DFT results

* Ni12As5 (space group I4/m): r2SCAN hyperbolic bandwidth 0.00 eV, mean imaginary part of the interband dielectric function from 800 to 2500 nm 40